Simulation summary

## Ca2MgPd4Sn3 (P-4m2)
r2SCAN results
mean Bader charge on calcium atoms: 1.45 e
mean Bader charge on magnesium atoms: 1.51 e
mean Bader charge on palladium atoms: -1.12 e
mean Bader charge on tin atoms: 0.02 e